Computed values

CdHgTe2 [P-4m2, no. 115], superlattice with 3/3 periodicity / PBEsol / volume: 34 Å³/atom